Relaxed structures from a DFT study of interstitial N at the C core of the Frank partial of vacancy type in SiC (P63mc)

They can include metastable forms and reference structures, such as a clean host or a free molecule. Learned potentials proposed many of the starting structures, and made any amorphous part.

The defect in the dipole's cell (C360NSi360, charge -1), relaxed in r2SCAN:
721
Lattice="15.9459 -19.0004 0.0069 16.0182 19.0004 0.1043 0 0 12.3107" pbc="T T T"
C 15.936 -9.072 0.032
Si 14.178 -8.366 0.029
C 14.196 -6.488 0.05
Si 10.662 -5.581 0.031
N 7.036 -0.933 0.048
C 19.481 -6.545 0.061
Si 15.984 -5.928 0.06
Si 21.238 -5.857 0.065
C 16.031 -4.059 0.086
C 21.253 -3.999 0.077
C 10.708 -3.711 0.074
Si 17.799 -3.434 0.085
Si 12.554 -3.342 0.094
Si 22.993 -3.304 0.07
C 17.872 -1.565 0.105
Si 16.139 -0.934 0.122
Si 21.353 -0.899 0.096
C 16.113 0.929 0.137
C 21.24 0.918 0.126
Si 19.528 1.542 0.12
C 8.969 2.872 0.078
C 14.288 3.409 0.127
C 19.488 3.417 0.107
Si 10.732 3.756 0.118
Si 21.257 3.963 0.101
Si 16.033 4.054 0.115
C 10.683 5.608 0.091
Si 7.113 5.758 0.051
C 21.277 5.837 0.093
C 16.007 5.928 0.1
Si 12.459 6.38 0.097
Si 17.774 6.562 0.095
C 7.126 7.659 0.054
C 12.467 8.255 0.085
C 17.766 8.457 0.086
Si 10.66 8.69 0.077
Si 15.992 9.074 0.084
C 10.663 10.567 0.066
C 12.701 -1.515 0.158
Si 11 -0.883 0.216
C 11.013 0.909 0.236
Si 14.387 1.549 0.163
Si 9.199 1.051 0.351
C 4.409 -0.398 1.413
Si 6.204 0.116 1.353
C 6.323 2.238 1.45
C 16.78 -16.753 1.495
C 18.615 -14.197 1.526
C 13.237 -14.035 1.524
Si 15.028 -13.487 1.528
Si 20.398 -13.509 1.544
C 15.044 -11.568 1.55
C 9.733 -11.103 1.536
Si 13.285 -10.824 1.548
C 7.945 -8.399 1.523
C 6.157 -5.707 1.505
Si 7.972 -5.29 1.519
C 8.001 -3.406 1.504
C 2.605 -2.925 1.481
Si 4.418 -2.358 1.466
Si 0.777 0.323 1.465
Si 2.65 2.882 1.486
C 20.4 -11.584 1.569
Si 18.605 -10.99 1.561
C 18.598 -9.094 1.578
C 13.267 -8.929 1.562
C 23.925 -8.745 1.599
Si 16.83 -8.454 1.576
Si 22.119 -8.298 1.591
Si 11.514 -8.154 1.552
C 16.844 -6.567 1.596
C 22.118 -6.435 1.602
C 11.52 -6.269 1.569
Si 18.612 -5.932 1.602
Si 13.341 -5.836 1.592
Si 23.866 -5.7 1.604
C 18.647 -4.064 1.62
C 13.398 -3.986 1.627
C 23.844 -3.887 1.608
Si 15.186 -3.418 1.629
Si 20.401 -3.398 1.619
Si 9.814 -3.036 1.62
Si 25.488 -2.952 1.608
C 29.112 -2.934 1.603
C 20.488 -1.545 1.634
Si 24.22 -1.067 1.604
Si 18.735 -0.933 1.643
C 30.899 -0.307 1.59
C 25.293 0.465 1.579
Si 27.187 0.526 1.595
C 27.375 2.522 1.611
Si 29.184 3.024 1.612
Si 8.021 3.3 1.609
C 22.097 3.347 1.639
Si 23.884 3.779 1.617
Si 18.646 4.046 1.646
C 8.021 5.211 1.597
C 23.936 5.639 1.622
C 13.366 5.84 1.639
C 18.639 5.926 1.635
Si 25.755 5.992 1.629
Si 9.774 6.101 1.625
Si 15.126 6.535 1.636
Si 20.421 6.489 1.631
C 9.795 7.982 1.615
Si 7.981 8.381 1.597
C 15.121 8.421 1.625
C 20.416 8.378 1.626
Si 23.993 8.705 1.629
Si 13.329 8.945 1.623
Si 18.655 9.062 1.625
C 13.317 10.843 1.611
C 18.637 10.962 1.618
Si 11.509 11.308 1.605
Si 22.196 11.385 1.621
Si 16.853 11.623 1.614
C 11.494 13.22 1.601
C 16.832 13.544 1.605
Si 13.214 14.093 1.602
Si 18.623 14.15 1.601
Si 14.967 16.754 1.591
C 15.277 -1.554 1.661
Si 13.555 -0.919 1.693
C 13.547 0.924 1.705
C 18.674 0.927 1.659
Si 22.195 1.478 1.672
Si 16.953 1.56 1.669
C 11.667 3.318 1.668
C 16.89 3.438 1.654
Si 13.407 3.99 1.661
C 9.929 -1.192 1.767
Si 11.81 1.505 1.763
C 8.741 -0.076 1.996
C 7.262 -0.578 2.668
C 14.044 -16.692 3.043
Si 15.865 -16.098 3.041
Si 5.306 -4.975 3.036
C 5.336 -3.025 3.01
Si 7.173 -2.546 2.968
C 1.696 -0.333 3
Si 3.516 0.294 2.971
C 3.572 2.229 3.014
Si 5.385 2.895 3.019
C 15.914 -14.171 3.063
Si 17.706 -13.552 3.068
Si 12.381 -13.3 3.067
C 17.717 -11.634 3.093
C 12.387 -11.383 3.084
Si 15.94 -10.967 3.092
Si 21.263 -10.878 3.114
Si 10.637 -10.58 3.078
C 15.936 -9.072 3.11
C 21.253 -8.994 3.124
C 10.603 -8.685 3.087
Si 14.178 -8.367 3.106
Si 19.474 -8.429 3.121
Si 24.798 -8.032 3.141
Si 8.85 -7.875 3.067
C 14.197 -6.488 3.127
C 19.482 -6.545 3.138
C 24.8 -6.166 3.143
C 8.838 -5.98 3.06
Si 15.984 -5.929 3.137
Si 21.238 -5.858 3.142
Si 10.663 -5.585 3.11
Si 26.518 -5.25 3.146
Si 22.993 -3.304 3.148
C 26.492 -3.327 3.146
Si 28.157 -2.323 3.142
C 23.153 -1.419 3.148
C 28.08 -0.272 3.135
Si 29.956 0.352 3.134
Si 24.455 1.259 3.11
C 5.38 4.864 3.067
Si 7.113 5.747 3.127
C 7.126 7.653 3.131
C 10.663 10.566 3.143
Si 14.172 11.553 3.15
C 14.144 13.492 3.143
C 19.522 13.492 3.142
Si 15.921 14.182 3.142
C 15.897 16.11 3.132
Si 17.71 16.74 3.123
C 16.031 -4.06 3.162
C 21.253 -3.999 3.154
C 10.708 -3.716 3.151
Si 17.799 -3.434 3.162
Si 12.551 -3.342 3.17
C 17.871 -1.565 3.181
C 12.683 -1.514 3.23
Si 16.137 -0.934 3.197
Si 21.354 -0.899 3.173
C 16.109 0.93 3.208
C 21.241 0.918 3.203
Si 14.381 1.55 3.233
Si 19.53 1.542 3.196
C 8.975 2.859 3.168
C 24.711 3.098 3.151
Si 26.541 3.316 3.154
C 14.286 3.409 3.201
C 19.488 3.417 3.184
Si 10.727 3.749 3.199
Si 21.258 3.963 3.178
Si 16.032 4.054 3.191
C 26.607 5.249 3.166
C 10.683 5.605 3.17
C 21.277 5.837 3.171
C 16.007 5.928 3.177
Si 23.078 6.311 3.164
Si 12.457 6.378 3.175
Si 17.773 6.562 3.173
C 23.076 8.193 3.167
C 12.466 8.254 3.163
C 17.766 8.456 3.166
Si 10.659 8.688 3.154
Si 21.321 8.935 3.166
Si 15.991 9.073 3.164
C 21.3 10.83 3.161
C 15.971 10.976 3.154
Si 19.535 11.569 3.154
Si 10.972 -0.879 3.283
C 11.025 0.911 3.326
Si 9.208 1.019 3.436
Si 6.339 0.235 4.327
C 7.998 -3.334 4.532
Si 4.446 -2.315 4.534
C 4.482 -0.36 4.457
Si 0.771 0.322 4.547
C 6.34 2.285 4.548
C 16.779 -16.753 4.574
C 18.614 -14.197 4.601
C 13.236 -14.035 4.602
Si 15.028 -13.487 4.606
Si 20.399 -13.513 4.615
C 15.043 -11.567 4.627
C 20.4 -11.585 4.642
C 9.732 -11.103 4.615
Si 18.605 -10.991 4.637
Si 13.285 -10.824 4.625
C 13.267 -8.93 4.64
C 7.943 -8.4 4.603
Si 11.515 -8.154 4.63
C 11.522 -6.269 4.647
C 6.164 -5.687 4.58
Si 7.97 -5.245 4.574
C 2.623 -2.908 4.555
Si 2.65 2.881 4.561
C 18.598 -9.094 4.655
C 23.924 -8.745 4.676
Si 16.83 -8.454 4.653
Si 22.119 -8.297 4.667
C 16.845 -6.567 4.673
C 22.118 -6.435 4.679
Si 18.612 -5.932 4.679
Si 13.342 -5.835 4.669
Si 23.866 -5.7 4.682
C 18.647 -4.064 4.696
C 13.399 -3.984 4.703
C 23.844 -3.887 4.686
Si 15.187 -3.418 4.705
Si 20.401 -3.398 4.696
Si 9.818 -3.02 4.694
Si 25.488 -2.951 4.686
C 29.11 -2.934 4.682
C 15.275 -1.554 4.735
C 20.489 -1.545 4.71
Si 24.219 -1.067 4.682
Si 18.737 -0.933 4.718
C 30.895 -0.308 4.671
C 25.292 0.465 4.657
Si 27.187 0.526 4.674
C 18.675 0.927 4.733
Si 22.194 1.478 4.75
Si 16.955 1.56 4.741
C 27.375 2.522 4.69
Si 29.183 3.024 4.69
Si 8.03 3.311 4.686
C 11.673 3.32 4.745
C 22.097 3.347 4.717
C 16.891 3.438 4.73
Si 23.884 3.779 4.695
Si 13.41 3.992 4.737
Si 18.646 4.046 4.723
C 8.025 5.218 4.677
C 23.936 5.639 4.701
C 13.368 5.842 4.716
C 18.639 5.926 4.713
Si 25.755 5.992 4.708
Si 9.775 6.103 4.703
Si 15.127 6.535 4.714
Si 20.421 6.49 4.71
C 9.796 7.984 4.693
Si 7.981 8.381 4.673
C 15.121 8.422 4.704
C 20.416 8.379 4.705
Si 23.992 8.706 4.709
Si 13.329 8.945 4.7
Si 18.656 9.065 4.703
C 13.317 10.843 4.69
C 18.639 10.968 4.695
Si 11.508 11.308 4.683
Si 22.201 11.397 4.697
Si 16.856 11.627 4.691
C 11.494 13.22 4.679
C 16.839 13.551 4.681
Si 13.213 14.093 4.68
Si 18.633 14.164 4.677
Si 14.965 16.754 4.671
Si 13.553 -0.916 4.763
C 13.56 0.926 4.782
Si 11.826 1.506 4.834
C 9.945 -1.184 4.856
C 8.76 -0.076 5.101
C 7.283 -0.56 5.686
Si 7.179 -2.514 6.016
Si 3.554 0.31 6.026
C 14.044 -16.691 6.121
Si 15.865 -16.097 6.117
C 15.913 -14.17 6.14
Si 17.705 -13.549 6.143
Si 12.381 -13.299 6.145
Si 8.847 -7.86 6.14
C 8.833 -5.954 6.127
Si 5.311 -4.957 6.11
C 5.346 -3.005 6.08
C 1.719 -0.324 6.07
C 3.581 2.243 6.089
Si 5.39 2.927 6.091
C 5.376 4.884 6.145
C 17.716 -11.632 6.17
C 12.387 -11.381 6.161
Si 15.94 -10.966 6.169
Si 21.262 -10.872 6.188
Si 10.636 -10.576 6.155
C 15.936 -9.071 6.187
C 21.252 -8.99 6.2
C 10.601 -8.68 6.164
Si 14.178 -8.366 6.183
Si 19.473 -8.427 6.198
Si 24.798 -8.03 6.218
C 14.197 -6.488 6.204
C 19.481 -6.544 6.216
C 24.8 -6.165 6.221
Si 15.984 -5.928 6.214
Si 21.238 -5.857 6.22
Si 10.663 -5.578 6.185
Si 26.518 -5.249 6.224
C 16.032 -4.06 6.238
C 21.253 -3.999 6.232
C 10.71 -3.71 6.227
Si 17.8 -3.435 6.238
Si 12.554 -3.339 6.245
Si 22.993 -3.304 6.226
C 26.492 -3.327 6.225
Si 28.158 -2.322 6.221
C 23.152 -1.419 6.226
C 28.081 -0.271 6.215
Si 29.957 0.353 6.214
Si 24.454 1.259 6.188
C 8.988 2.87 6.247
C 24.711 3.098 6.229
Si 26.541 3.316 6.232
C 26.607 5.249 6.245
C 10.687 5.609 6.248
Si 7.112 5.758 6.202
C 21.277 5.837 6.249
Si 23.078 6.311 6.242
C 7.125 7.66 6.208
C 23.076 8.194 6.246
C 12.467 8.256 6.241
C 17.767 8.459 6.243
Si 10.66 8.69 6.231
Si 21.322 8.941 6.243
Si 15.993 9.076 6.241
C 10.662 10.567 6.221
C 21.303 10.838 6.237
C 15.973 10.98 6.231
Si 14.173 11.556 6.227
Si 19.538 11.577 6.231
C 14.147 13.495 6.22
C 19.528 13.502 6.219
Si 15.926 14.187 6.218
C 15.905 16.116 6.209
Si 17.723 16.749 6.197
C 17.876 -1.566 6.256
C 12.695 -1.512 6.307
Si 16.144 -0.934 6.269
Si 21.354 -0.899 6.251
C 16.122 0.929 6.282
C 21.24 0.918 6.281
Si 19.528 1.542 6.274
Si 14.4 1.552 6.303
C 14.292 3.411 6.277
C 19.487 3.417 6.262
Si 10.737 3.754 6.274
Si 21.257 3.963 6.256
Si 16.036 4.056 6.268
C 16.009 5.93 6.254
Si 12.46 6.38 6.252
Si 17.775 6.564 6.251
Si 10.989 -0.87 6.357
C 11.049 0.92 6.4
Si 9.237 1.035 6.508
Si 6.343 0.257 7.359
C 4.497 -0.348 7.53
C 16.782 -16.749 7.649
Si 7.97 -5.227 7.648
C 8.001 -3.311 7.606
C 2.633 -2.9 7.632
Si 4.457 -2.304 7.606
Si 0.789 0.327 7.621
C 6.34 2.318 7.62
Si 2.65 2.889 7.632
C 18.614 -14.19 7.676
C 13.237 -14.034 7.68
Si 15.028 -13.486 7.683
Si 20.39 -13.485 7.683
C 15.044 -11.566 7.705
C 20.396 -11.568 7.716
C 9.732 -11.1 7.692
Si 18.602 -10.984 7.713
Si 13.285 -10.822 7.703
C 18.596 -9.089 7.732
C 13.266 -8.928 7.717
Si 16.828 -8.452 7.731
C 7.945 -8.391 7.679
Si 22.118 -8.296 7.745
Si 11.514 -8.151 7.707
C 11.52 -6.267 7.723
Si 13.342 -5.835 7.745
C 6.166 -5.676 7.656
C 30.906 -0.305 7.748
C 25.292 0.465 7.735
Si 7.982 8.387 7.749
Si 14.973 16.758 7.748
C 23.924 -8.741 7.753
C 16.843 -6.565 7.751
C 22.117 -6.434 7.757
Si 18.612 -5.931 7.757
Si 23.866 -5.7 7.76
C 18.646 -4.063 7.774
C 13.401 -3.986 7.778
C 23.843 -3.887 7.764
Si 15.19 -3.419 7.781
Si 20.401 -3.398 7.774
Si 9.824 -3.014 7.768
Si 25.488 -2.951 7.764
C 29.115 -2.932 7.76
C 15.292 -1.557 7.808
C 20.488 -1.545 7.789
Si 24.219 -1.067 7.76
Si 13.578 -0.916 7.83
Si 18.736 -0.933 7.797
Si 27.187 0.526 7.752
C 18.674 0.926 7.813
Si 22.193 1.478 7.828
Si 16.954 1.559 7.822
C 27.375 2.523 7.767
Si 29.184 3.025 7.768
Si 8.035 3.328 7.754
C 11.685 3.329 7.82
C 22.097 3.347 7.795
C 16.89 3.438 7.809
Si 23.884 3.779 7.772
Si 13.419 3.997 7.814
Si 18.646 4.046 7.801
C 8.025 5.229 7.753
C 23.936 5.639 7.778
C 13.373 5.846 7.794
C 18.64 5.926 7.79
Si 25.754 5.994 7.785
Si 9.778 6.108 7.778
Si 15.13 6.538 7.791
Si 20.421 6.491 7.787
C 9.796 7.987 7.771
C 15.122 8.424 7.781
C 20.416 8.381 7.781
Si 23.993 8.711 7.785
Si 13.33 8.947 7.777
Si 18.657 9.068 7.78
C 13.318 10.845 7.767
C 18.641 10.972 7.772
Si 11.509 11.31 7.76
Si 22.202 11.405 7.774
Si 16.858 11.631 7.768
C 11.495 13.221 7.757
C 16.844 13.555 7.759
Si 13.216 14.096 7.757
Si 18.639 14.171 7.754
C 9.962 -1.177 7.93
C 13.591 0.926 7.85
Si 11.872 1.518 7.889
C 8.775 -0.071 8.161
C 7.316 -0.526 8.709
Si 7.181 -2.492 9.098
Si 3.574 0.324 9.103
Si 5.365 3 9.137
C 14.046 -16.69 9.198
Si 15.867 -16.096 9.195
C 15.915 -14.169 9.218
Si 17.707 -13.548 9.222
Si 12.381 -13.299 9.222
C 17.718 -11.63 9.249
C 12.387 -11.381 9.239
Si 15.941 -10.966 9.248
Si 10.636 -10.575 9.233
C 10.6 -8.677 9.241
Si 8.846 -7.856 9.217
C 8.831 -5.946 9.204
Si 5.316 -4.952 9.189
C 5.356 -2.993 9.158
C 1.737 -0.319 9.152
C 3.582 2.259 9.161
C 5.366 4.925 9.208
Si 21.26 -10.871 9.268
C 15.935 -9.071 9.265
C 21.25 -8.989 9.279
Si 14.178 -8.366 9.261
Si 19.471 -8.426 9.277
Si 24.798 -8.03 9.296
C 14.196 -6.487 9.283
C 19.48 -6.543 9.294
C 24.8 -6.164 9.299
Si 15.984 -5.928 9.293
Si 21.237 -5.857 9.298
Si 10.664 -5.577 9.262
Si 26.519 -5.249 9.302
C 16.031 -4.059 9.318
C 21.253 -3.998 9.31
C 10.711 -3.71 9.303
Si 17.8 -3.434 9.317
Si 12.561 -3.343 9.321
Si 22.993 -3.304 9.303
C 26.492 -3.326 9.302
Si 28.159 -2.321 9.298
C 17.874 -1.565 9.337
C 23.152 -1.419 9.304
Si 21.353 -0.899 9.329
C 28.083 -0.27 9.291
Si 29.96 0.354 9.289
Si 24.454 1.259 9.265
C 8.999 2.888 9.319
C 24.711 3.099 9.306
Si 26.541 3.317 9.31
C 19.487 3.417 9.34
Si 10.75 3.765 9.35
Si 21.257 3.963 9.334
Si 16.035 4.054 9.348
C 26.607 5.25 9.322
C 10.691 5.614 9.325
Si 7.111 5.773 9.275
C 21.277 5.837 9.326
C 16.008 5.929 9.332
Si 23.078 6.312 9.319
Si 12.463 6.383 9.329
Si 17.774 6.563 9.328
C 7.125 7.668 9.285
C 23.076 8.196 9.322
C 12.468 8.258 9.318
C 17.766 8.458 9.318
Si 10.661 8.692 9.309
Si 21.322 8.941 9.319
Si 15.993 9.077 9.318
C 10.663 10.569 9.299
C 21.303 10.839 9.312
C 15.973 10.981 9.308
Si 14.174 11.557 9.305
Si 19.539 11.578 9.309
C 14.149 13.497 9.297
C 19.532 13.507 9.297
Si 15.929 14.19 9.295
C 15.913 16.12 9.287
Si 17.735 16.754 9.276
C 12.734 -1.52 9.372
Si 11.049 -0.872 9.405
Si 16.142 -0.935 9.351
C 11.119 0.92 9.44
C 16.117 0.929 9.368
C 21.239 0.918 9.359
Si 14.393 1.549 9.39
Si 19.528 1.541 9.353
C 14.289 3.41 9.359
Si 9.341 1.083 9.509
Si 6.314 0.534 10.347
C 4.555 -0.31 10.629
C 16.783 -16.75 10.727
C 6.164 -5.685 10.734
Si 7.969 -5.234 10.732
C 7.992 -3.292 10.716
C 2.648 -2.89 10.714
Si 4.488 -2.304 10.697
Si 0.785 0.326 10.697
C 6.306 2.434 10.659
Si 2.652 2.888 10.715
C 18.616 -14.193 10.758
C 13.237 -14.034 10.757
Si 15.029 -13.486 10.761
Si 20.396 -13.498 10.774
C 15.044 -11.567 10.783
C 20.4 -11.577 10.802
C 9.732 -11.101 10.769
Si 18.604 -10.987 10.794
Si 13.285 -10.823 10.781
C 18.597 -9.091 10.811
C 13.266 -8.928 10.795
C 23.924 -8.742 10.832
Si 16.829 -8.453 10.809
C 7.945 -8.395 10.754
Si 22.118 -8.297 10.824
Si 11.514 -8.152 10.785
C 16.844 -6.566 10.829
C 22.117 -6.434 10.835
C 11.519 -6.266 10.801
Si 18.612 -5.932 10.835
Si 13.341 -5.835 10.824
Si 23.866 -5.7 10.838
C 23.844 -3.887 10.842
Si 9.832 -3.02 10.847
Si 25.488 -2.951 10.841
C 29.114 -2.932 10.836
Si 24.219 -1.067 10.837
C 30.904 -0.305 10.823
C 25.293 0.465 10.812
Si 27.188 0.526 10.829
C 27.375 2.523 10.845
Si 29.184 3.025 10.845
Si 8.035 3.352 10.824
Si 23.884 3.779 10.85
C 8.026 5.24 10.827
C 9.797 7.989 10.848
Si 7.981 8.386 10.829
C 13.318 10.844 10.844
C 18.639 10.965 10.845
Si 11.509 11.309 10.838
Si 16.858 11.63 10.845
C 11.495 13.221 10.834
C 16.844 13.557 10.835
Si 13.215 14.095 10.834
Si 18.641 14.171 10.833
Si 14.971 16.757 10.824
C 18.646 -4.063 10.853
C 13.399 -3.984 10.86
Si 15.189 -3.418 10.862
Si 20.4 -3.398 10.852
C 15.284 -1.555 10.894
C 20.488 -1.545 10.867
Si 13.565 -0.919 10.922
Si 18.736 -0.933 10.877
C 13.568 0.923 10.946
C 18.674 0.927 10.893
Si 22.194 1.478 10.905
Si 16.953 1.559 10.903
C 11.675 3.321 10.905
C 22.097 3.347 10.872
C 16.89 3.437 10.888
Si 13.413 3.992 10.896
Si 18.646 4.046 10.879
C 23.936 5.639 10.855
C 13.369 5.842 10.872
C 18.639 5.926 10.868
Si 25.755 5.993 10.862
Si 9.778 6.112 10.856
Si 15.128 6.536 10.869
Si 20.421 6.49 10.864
C 15.121 8.422 10.858
C 20.416 8.379 10.857
Si 23.993 8.708 10.861
Si 13.33 8.947 10.855
Si 18.656 9.064 10.855
Si 22.203 11.398 10.85
C 10.052 -1.189 10.968
C 8.968 -0.085 10.997
Si 11.84 1.508 10.987
C 7.628 -0.163 11.424
C 1.721 -0.325 12.223
Si 3.553 0.315 12.19
C 3.579 2.244 12.247
C 14.046 -16.691 12.275
Si 15.866 -16.097 12.273
C 15.915 -14.17 12.296
Si 17.707 -13.551 12.302
Si 12.381 -13.299 12.3
C 17.717 -11.633 12.327
C 12.387 -11.382 12.316
Si 15.941 -10.967 12.326
Si 21.262 -10.875 12.349
Si 10.637 -10.578 12.31
C 10.602 -8.681 12.318
Si 8.848 -7.866 12.294
C 8.833 -5.962 12.284
Si 5.285 -5.006 12.271
C 5.313 -3.082 12.256
Si 7.147 -2.708 12.299
Si 24.454 1.259 12.343
Si 5.378 2.936 12.255
C 5.377 4.885 12.308
C 21.252 -8.992 12.358
Si 19.473 -8.428 12.355
Si 24.798 -8.031 12.374
C 24.8 -6.165 12.376
Si 26.519 -5.25 12.379
C 26.492 -3.327 12.379
Si 28.158 -2.322 12.375
C 23.152 -1.419 12.382
C 28.082 -0.271 12.367
Si 29.958 0.353 12.366
C 24.711 3.099 12.383
Si 26.541 3.316 12.387
C 26.608 5.249 12.399
Si 23.078 6.311 12.396
C 23.076 8.194 12.399
Si 21.321 8.936 12.396
C 21.3 10.832 12.389
C 15.973 10.978 12.384
Si 14.173 11.555 12.382
Si 19.528 11.561 12.386
C 14.147 13.494 12.374
C 19.509 13.476 12.376
Si 15.925 14.186 12.373
C 15.906 16.115 12.362
Si 17.724 16.747 12.351
